Simulation summary

B_Si point defect with 1 Ti, 3 Ge and 1 Si neighbours in amorphous Ti0.50(Si,Ge)0.50 at its contact with the Si0.5Ge0.5 substrate (site 1 of sample 18) by r²SCAN -> change in volume relative to the undoped structure -11.0 Å3, residual ΔE after dopant removal 0.00059 eV, magnitude of the residual volume change ΔV_res after dopant removal 0.13 Å3
silicon contacted by amorphous Ti0.50Si0.50 (wide sample 1) with the Si atom at site 4 of plane 1 (first neighbours: 3 Ti, 3 Si) replaced by As by r²SCAN -> change in volume relative to the undoped structure 4.11 Å3, residual ΔE after dopant removal -0.00030 eV, magnitude of the residual volume change ΔV_res after dopant removal 0.12 Å3
In for Si in plane 3 (site 2, with 4 Si as neighbours) at a contact of amorphous Ti0.50Si0.50 on Si, sample 1 by r²SCAN -> change in volume relative to the undoped structure 5.67 Å3, residual ΔE after dopant removal 6e-05 eV, magnitude of the residual volume change ΔV_res after dopant removal 0.030 Å3
Ge-site S impurity in the amorphous overlayer of Ti0.50(Si,Ge)0.50/Si0.5Ge0.5 contact sample #20 (site #2, neighbors Ti ×2, Ge ×2, Si ×2) by r²SCAN (remark: the film changed) -> change in volume relative to the undoped structure 2.88 Å3, residual ΔE after dopant removal -0.20 eV, magnitude of the residual volume change ΔV_res after dopant removal 1.3 Å3
S_Si at the a-Hf0.50Si0.50/Si contact (sample 4, plane 1, site 3, neighbours: 1 Hf, 4 Si) by r²SCAN -> change in volume relative to the undoped structure -0.593 Å3, residual ΔE after dopant removal 0.00060 eV, magnitude of the residual volume change ΔV_res after dopant removal 0.34 Å3
P dopant occupying Si site 1 in layer 5 of an amorphous Ti0.62(Si,Ge)0.38 contact to Si0.5Ge0.5 (1 Ge and 3 Si nearest neighbors, sample 3) by r²SCAN -> change in volume relative to the undoped structure -1.92 Å3, residual ΔE after dopant removal 0.00020 eV, magnitude of the residual volume change ΔV_res after dopant removal 0.0081 Å3
Sb for Ge in plane 4 (site 3, with 1 Ge and 3 Si as neighbours) at a contact of amorphous Ti0.50(Si,Ge)0.50 on Si0.5Ge0.5, sample 6 by r²SCAN -> change in volume relative to the undoped structure 7.87 Å3, residual ΔE after dopant removal 0.0028 eV, magnitude of the residual volume change ΔV_res after dopant removal 0.31 Å3
Ga impurity occupying Si site 1 in layer 3 of an amorphous Ti0.50(Si,Ge)0.50 contact to Si0.5Ge0.5 (2 Ge and 2 Si neighbors, wide sample 1) by r²SCAN -> change in volume relative to the undoped structure 0.989 Å3, residual ΔE after dopant removal -6e-05 eV, magnitude of the residual volume change ΔV_res after dopant removal 0.14 Å3
In dopant occupying Si site 1 in layer 3 of an amorphous Ti0.50(Si,Ge)0.50 contact to Si0.5Ge0.5 (3 Ge and 1 Si nearest neighbors, sample 4) by r²SCAN -> change in volume relative to the undoped structure 3.55 Å3, residual ΔE after dopant removal 0.0011 eV, magnitude of the residual volume change ΔV_res after dopant removal 0.63 Å3
Al for Si in plane 1 (site 2, with 1 Ti, 2 Ge and 2 Si as neighbours) at a contact of amorphous Ti0.50(Si,Ge)0.50 on Si0.5Ge0.5, sample 9 by r²SCAN -> change in volume relative to the undoped structure -0.415 Å3, residual ΔE after dopant removal 0.00053 eV, magnitude of the residual volume change ΔV_res after dopant removal 0.41 Å3
Sn for Si in plane 1 (site 1, with 3 Ti, 2 Ge and 1 Si as neighbours) at a contact of amorphous Ti0.62(Si,Ge)0.38 on Si0.5Ge0.5, sample 3 by r²SCAN -> change in volume relative to the undoped structure 8.09 Å3, residual ΔE after dopant removal 0.00028 eV, magnitude of the residual volume change ΔV_res after dopant removal 0.032 Å3
S for Si in the film (site 1, with 2 Ti and 4 Si as neighbours) at a contact of amorphous Ti0.50Si0.50 on Si, wide sample 2 by r²SCAN -> change in volume relative to the undoped structure -4.21 Å3, residual ΔE after dopant removal -0.00044 eV, magnitude of the residual volume change ΔV_res after dopant removal 0.31 Å3
Sn for Si in plane 4 (site 1, with 4 Si as neighbours) at a contact of amorphous Zr0.50Si0.50 on Si, sample 2 by r²SCAN -> change in volume relative to the undoped structure 7.34 Å3, residual ΔE after dopant removal 0.00066 eV, magnitude of the residual volume change ΔV_res after dopant removal 0.090 Å3
silicon contacted by amorphous Ti0.33Si0.67 (sample 3) with B in place of Si at site 2 of plane 3 (4 neighboring Si atoms) by r²SCAN -> change in volume relative to the undoped structure -10.1 Å3, residual ΔE after dopant removal 0.0012 eV, magnitude of the residual volume change ΔV_res after dopant removal 0.0095 Å3
silicon contacted by amorphous Ti0.50Si0.50 (wide sample 4) with the Si atom at site 4 of plane 1 (first neighbours: 3 Ti, 2 Si) replaced by Se by r²SCAN -> change in volume relative to the undoped structure 7.18 Å3, residual ΔE after dopant removal 0.00030 eV, magnitude of the residual volume change ΔV_res after dopant removal 0.016 Å3
Al for Si in the film (site 5, with 5 Ti and 3 Si as neighbours) at a contact of amorphous Ti0.50Si0.50 on Si, sample 1 by r²SCAN -> change in volume relative to the undoped structure 1.49 Å3, residual ΔE after dopant removal 0.00057 eV, magnitude of the residual volume change ΔV_res after dopant removal 0.17 Å3